Simulation summary

| Crystal | Symmetry | Functional | Result | experiment |
|---|---|---|---|---|
| Li2MgSn | Fm-3m | r2SCAN | net moment 0.00 μB per atom | - |
| monoclinic NaEuBO3 | C2/c, no. 15 | r2SCAN | volume 12.1 Å³ per atom | - |
| tetragonal LaCuNb2O7 | P4/mmm, no. 123 | HSE06 | computed least direct gap 2.37 eV | - |
| orthorhombic Cs2KInP2 | Ibam, no. 72 | HSE06 | computed band gap 1.62 eV | - |
| orthorhombic zinc molybdate | C222_1, no. 20 | r2SCAN | computed least direct gap 4.86 eV | ZnMoO4 (wolframite, P2/c): band gap = 3.22 eV |
| monoclinic MgHAsO4 | P2/c, no. 13 | r²SCAN+D3 | volume 8.4 Å³ per atom | - |
| monoclinic Mg2NI | P2_1/c, no. 14 | r2SCAN | energy of formation -1.00 eV per atom | - |
| Rb3CrO(CO3)2 | P2/m | r²SCAN+U | density 3.41 g/cm³; energy above competing phases 81 meV/atom | - |
| As3NS3 | R3m | r²SCAN+D4 | net moment 0.00 μB per atom | - |
| monoclinic NbBr3F6 | C2, no. 5 | HSE06 | computed least direct gap 3.00 eV | - |
| LiC3I | P-1 | r²SCAN+rVV10 | volume 17.1 Å³ per atom | - |
| hexagonal Zr3Ni2PtAl3 | P-62m, no. 189 | r2SCAN | shear modulus 52 GPa; Young's modulus 141 GPa | - |